First-principles data

Crystal; Symmetry; Case; Theory; Hole eff. mass (directional harmonic avg.) [m₀]; Strain energy [meV per atom]; Average in-plane normal stress (+ tensile, − compressive) [GPa]
ordered Ge0.75Si0.25O2; Cmmm, No. 65; under biaxial strain of +1.5% in the (001) plane, other dimensions fixed; GGA-PBE; 1.400; 5.199; 6.051